{"compound": "near-interface Si dangling bond backed by three C, SiO₂ on the polar faces of 4H-SiC, model 2", "system": "interface 1 (SiO₂ on the silicon face, (0001), of 4H-SiC), 0.8 Å into the 4H-SiC", "method": "HSE", "remark": "one site in one model; this method failed its lab check", "E(+1/0) − E_V in terms of the 4H-SiC valence band edge [eV]": 1.77, "+1/0 transition level below the CBM of 4H-SiC [eV]": 1.36, "+1/0 trap level above the valence band edge of amorphous SiO₂ [eV]": 4.00, "CTL (+1/0) depth below the a-SiO₂ CBM [eV]": 3.47, "E(0/-1) − E_V in terms of the 4H-SiC valence band edge [eV]": 2.93, "0/-1 transition level below the CBM of 4H-SiC [eV]": 0.21}